Calculated properties

tetragonal lead monoselenide (PbSe) in #141 (carriers: electrons) was studied in HSE06 with spin-orbit coupling where it matters, over all directions, where its effective mass of electrons equals 0.23 m_e. In experiments on PbSe (Fm-3m), the electron mass is 0.3 m_e (density-of-states). Within HSE06 with spin-orbit coupling where it matters, over all directions, trigonal In$_{2}$ZrS$_{5}$ in #164 is found to have an effective mass of electrons of 0.44 m_e. Within HSE06 with spin-orbit coupling where it matters, over all directions, SiP in P63/mmc is found to have an effective mass of electrons of 0.35 m_e. hexagonal Ag$_{2}$Nb$_{3}$S$_{5}$F in #185 (carriers: both) was studied in HSE06 with spin-orbit coupling where it matters, over all directions, where its effective mass of electrons equals 0.42 m_e. trigonal AlGe$_{2}$Te in #164 (carriers: both) was studied in HSE06 with spin-orbit coupling where it matters, over all directions, where its effective mass of electrons equals 0.16 m_e. Within HSE06 with spin-orbit coupling where it matters, over all directions, monoclinic ZrTeSe$_{2}$ in #6 is found to have an effective mass of electrons of 0.25 m_e. Within HSE06 with spin-orbit coupling where it matters, orthorhombic LiZnInAsP in #25 is found to have an effective mass of electrons of 0.10 m_e. orthorhombic Ba$_{2}$PbTiO$_{6}$ in #38 was studied in r2SCAN, without spin-orbit coupling, over all directions, where its effective mass of electrons equals 0.50 m_e.